## Cl/Si(111), reaction GeH4(g) + Cl* → GeH3* + HCl(g) (exchange with a surface group; the two bonds swap partners) at a surface Si atom, 1.15 nm² supercell
transition-state theory on rev-vdW-DF2//r²SCAN+rVV10 results
remark: not checked against measurements
log10 of the rate of crossing the barrier in s⁻¹ (from the gas at 1 Torr, per free site, 400 °C): -18.6
log10 of the rate of crossing the barrier in s⁻¹ (from the gas at 1 Torr, per free site, 600 °C): -13.6
log10 of the rate of crossing the barrier in s⁻¹ (from the gas at 1 Torr, per free site, 800 °C): -10.4
log10 of the rate of crossing the barrier in s⁻¹ (from the gas at 1 Torr, per free site, 1000 °C): -8.1

## otherwise H-covered Si(001)-(2×1) with SB steps (rebonded), reaction SiH4(g) → SiH3* + H* (dissociative adsorption; SiH3 goes to the Ge atom and H to the Si atom) at two neighbouring rebonded atoms at a step's foot (bare Si and bare Ge), 4.73 nm² surface cell
transition-state theory on r²SCAN+rVV10 results
remark: this method missed its lab check on barriers
log10 of the rate of crossing the barrier in s⁻¹ (from the gas at 1 Torr, per free site, 400 °C): 4.4
log10 of the rate of crossing the barrier in s⁻¹ (from the gas at 1 Torr, per free site, 600 °C): 4.2
log10 of the rate of crossing the barrier in s⁻¹ (from the gas at 1 Torr, per free site, 800 °C): 4.1
log10 of the rate of crossing the barrier in s⁻¹ (from the gas at 1 Torr, per free site, 1000 °C): 4.0
log10 of the rate constant of crossing the barrier in s⁻¹ (from the adsorbed state, 400 °C): 11.5
log10 of the rate constant of crossing the barrier in s⁻¹ (from the adsorbed state, 600 °C): 11.6

## F-terminated α-cristobalite SiO2(101) (4.9 F nm⁻²), etch step (*O)2SiF2 + HCl(g) → (*O)SiClF2 + *OH (HCl breaking the Si-O back bond; once the site has reacted with 1 HF), 1.63 nm² surface cell
transition-state theory on r²SCAN+rVV10 results
remark: this method missed its lab check on barriers
log10 of the rate of crossing the barrier in s⁻¹ (from the gas at 1 Torr, per free site, 25 °C): -17.8
log10 of the rate of crossing the barrier in s⁻¹ (from the gas at 1 Torr, per free site, 250 °C): -9.2
log10 of the rate of crossing the barrier in s⁻¹ (from the gas at 1 Torr, per free site, 600 °C): -4.5
log10 of the rate constant of crossing the barrier in s⁻¹ (from the adsorbed state, 25 °C): -12.3
log10 of the rate constant of crossing the barrier in s⁻¹ (from the adsorbed state, 250 °C): -2.5